Computed values

α-Al2O3 (R-3c), Cl on O's site next to N on O's site, charge +2 by r²SCAN (remark: such values missed their lab check, which had only other elements) -> initial-state chemical shift of the aluminum 2p binding energy for one atom 1.9 Å from the centre of the defect, referenced to the perfect lattice 1.17 eV, initial-state chemical shift of the aluminum 2p binding energy for one atom 2.3 Å from the centre of the defect, referenced to the perfect lattice 0.67 eV, initial-state chemical shift of the aluminum 2p binding energy for one atom 2.4 Å from the centre of the defect, referenced to the perfect lattice 0.77 eV, initial-state chemical shift of the aluminum 2p binding energy for one atom 2.6 Å from the centre of the defect, referenced to the perfect lattice 1.05 eV, initial-state chemical shift of the aluminum 2p binding energy for one atom 2.7 Å from the centre of the defect, referenced to the perfect lattice 0.81 eV, initial-state chemical shift of the aluminum 2p binding energy for one atom 2.8 Å from the centre of the defect, referenced to the perfect lattice 0.97 eV